Simulation summary

Q: What does r2SCAN give for tetragonal HfTa4AlGe2 in I4/mcm?
A: The ρ is 13.02 g/cc, the decomposition energy (negative if stable) is 83 meV per atom, the cohesive energy is 6.60 eV per atom and the total DOS at the Fermi energy is 0.43 per eV per atom.

Q: What does r2SCAN+U give for UWO6 in P4?
A: The ρ is 6.87 g/cc and the decomposition energy (negative if stable) is 33 meV per atom.

Task: estimate the r2SCAN+rVV10 result for orthorhombic ordered SnTe0.5Se0.5 in Pmc21.
Answer: ρ 6.17 g/cc, decomposition energy (negative if stable) 21 meV per atom and cohesive energy 3.39 eV per atom

Q: What does r2SCAN give for Tc3O8 in Cmmm?
A: The ρ is 4.97 g/cc, the decomposition energy (negative if stable) is 34 meV per atom, the cohesive energy is 5.26 eV per atom and the total DOS at the Fermi energy is 0.27 per eV per atom.

Q: What does r2SCAN+U give for CsNiO2 in Cmce?
A: The ρ is 4.92 g/cc.

Task: estimate the r2SCAN result for orthorhombic Na4SrPd in Cmcm.
Answer: ρ 2.31 g/cc, decomposition energy (negative if stable) 18 meV per atom, cohesive energy 1.88 eV per atom and total DOS at the Fermi energy 0.42 per eV per atom

Task: estimate the r2SCAN+rVV10 result for orthorhombic K2Se5 in Cmcm.
Answer: ρ 4.00 g/cc, decomposition energy (negative if stable) -12 meV per atom and cohesive energy 2.89 eV per atom

Q: What does r2SCAN give for orthorhombic ordered Na0.5Li0.5C6 in Immm?
A: The ρ is 2.19 g/cc, the decomposition energy (negative if stable) is 20 meV per atom, the cohesive energy is 6.71 eV per atom and the total DOS at the Fermi energy is 0.18 per eV per atom.

Task: estimate the r2SCAN+rVV10 result for cubic ZrRuIrIn in F-43m.
Answer: ρ 12.39 g/cc, cohesive energy 6.40 eV per atom and total DOS at the Fermi energy 0.071 per eV per atom

Task: estimate the r2SCAN result for Ti2Nb7Ag3Cd4 in P4/mmm.
Answer: ρ 8.62 g/cc, decomposition energy (negative if stable) 2 meV per atom, cohesive energy 4.23 eV per atom and total DOS at the Fermi energy 0.78 per eV per atom

Q: What does r2SCAN+rVV10 give for triclinic Rb8Ge4Sb4O3S13I4 in P1?
A: The ρ is 3.65 g/cc, the decomposition energy (negative if stable) is 125 meV per atom and the cohesive energy is 3.44 eV per atom.

Task: estimate the r2SCAN result for VTc7 in P-6m2.
Answer: ρ 10.80 g/cc, decomposition energy (negative if stable) 141 meV per atom, cohesive energy 6.02 eV per atom and total DOS at the Fermi energy 1.08 per eV per atom

Q: What does r2SCAN give for CdSiP2 in I-42d?
A: The ρ is 3.96 g/cc, the decomposition energy (negative if stable) is -114 meV per atom and the cohesive energy is 3.42 eV per atom.
In experiments on it, the density is 4 g/cm³ (chalcopyrite).

Q: What does r2SCAN+rVV10 give for rhombohedral CsRbSn2O3 in R-3m?
A: The ρ is 4.93 g/cc, the decomposition energy (negative if stable) is 6 meV per atom and the cohesive energy is 4.06 eV per atom.

Q: What does r2SCAN give for monoclinic Be2GeSiP4 in Pc?
A: The ρ is 2.95 g/cc, the decomposition energy (negative if stable) is 1 meV per atom and the cohesive energy is 4.11 eV per atom.

Q: What does r2SCAN give for tetragonal NaIn4Se5 in I4/m?
A: The ρ is 5.96 g/cc, the decomposition energy (negative if stable) is 85 meV per atom, the cohesive energy is 3.06 eV per atom and the total DOS at the Fermi energy is 0.31 per eV per atom.

Task: estimate the r2SCAN result for Li2GaC3 in P-3m1.
Answer: ρ 2.87 g/cc, decomposition energy (negative if stable) 95 meV per atom, cohesive energy 4.88 eV per atom and total DOS at the Fermi energy 0.22 per eV per atom

Q: What does PBEsol give for tetragonal Mo2TcGe in P42/mmc?
A: The ρ is 10.37 g/cc, the decomposition energy (negative if stable) is 46 meV per atom and the total DOS at the Fermi energy is 0.61 per eV per atom.

Q: What does r2SCAN give for cubic Cs8SnSb4 in Fd-3m?
A: The ρ is 4.01 g/cc, the decomposition energy (negative if stable) is -12 meV per atom and the cohesive energy is 2.04 eV per atom.

Task: estimate the r2SCAN result for cubic WN in Pm-3m.
Answer: ρ 14.29 g/cc, decomposition energy (negative if stable) -14 meV per atom, cohesive energy 6.86 eV per atom and total DOS at the Fermi energy 0.26 per eV per atom
Experimentally, WN (phase not stated) has a density of 15940 kg/m³.

Q: What does r2SCAN give for rhombohedral Mn3FeGe4 in R3?
A: The ρ is 7.80 g/cc, the decomposition energy (negative if stable) is 118 meV per atom, the cohesive energy is 3.76 eV per atom and the total DOS at the Fermi energy is 0.48 per eV per atom.

Q: What does r2SCAN give for triclinic Si3As4O12 in P1?
A: The ρ is 3.37 g/cc, the decomposition energy (negative if stable) is 33 meV per atom and the cohesive energy is 5.17 eV per atom.

Q: What does PBEsol give for ReO2 in Pbcn?
A: The ρ is 11.73 g/cc, the decomposition energy (negative if stable) is -38 meV per atom and the total DOS at the Fermi energy is 0.31 per eV per atom.
Experiment gives it a density of 11.4 g/cm³ (orthorhombic).

Q: What does r2SCAN give for monoclinic CaC in C2/c?
A: The ρ is 1.91 g/cc, the cohesive energy is 5.04 eV per atom and the total DOS at the Fermi energy is 0.214 per eV per atom.